## MgCd₅S₂Se₄ (No. 146), Zn_Cd center (next to 1 S and 3 Se), substitution level 1/10
r²SCAN results
substitution energy E_sub: -0.17 eV

## Pd₅AuIn₆ (No. 10), (0 0 1)-oriented surface, 7.0 Å thick layer
PBEsol results
average nearest-neighbor distance: 2.777 angstrom
separation of the film's two opposite outermost atomic planes: 5.006 angstrom
minimum distance between any two atoms: 2.701 angstrom

## Ti₅Ir₆Zn (No. 71), (0 0 1)-oriented surface, 6.2 Å thick layer
PBEsol results
mean density of states in a window of roughly ±0.2 eV centred on EF: 0.960 states/eV per atom

## Y₄GeBi₂Te (No. 10)
r²SCAN results
mean density of states in a window of roughly ±0.4 eV centred on EF: 0.180 states/eV per atom

## LTO La₂NiO₄, Sc_La center, x_Sc = 12.5%
r²SCAN results
lattice parameter a: 5.451 angstrom
b-axis length: 12.77 angstrom
lattice parameter c: 5.431 angstrom
volumetric strain based on volume per atom: -0.992 %

## SrCa₂Al (No. 123)
HSE06 results
computed band gap: 0.00 eV

## Sc4PtIn3 (P4/mmm)
PBEsol results
E_form: -0.68 eV per atom

## Ga₂AsSb (No. 4)
PBEsol results
volume: 20.5 A^3/atom

## Pb5SSe2Te2 (Immm), (001) surface, 11.0 Å film
HSE06 results
average nearest-neighbor distance: 3.035 angstrom
separation of the film's two opposite outermost atomic planes: 8.847 angstrom
minimum distance between any two atoms: 2.975 angstrom

## AuAg (Pmma)
r2SCAN+SOC results
E_form: -0.07 eV per atom
measured: Ag0.5Au0.5 (alloy, Fm-3m): formation enthalpy = -0.95 kcal/mol (solid solution)

## Ti2RhSi2 (P4/mbm), neutral Si-on-Rh antisite, 30-atom cell, from the pure elements
SCAN results
remark: doubtful: it includes the strain energy of another functional's geometry
ΔEf: 3.11 eV

## Tl5Cl3Br2 (C2/m), (010) surface, 8.8 Å film
r²SCAN results
γ_surf: 0.15 J/m²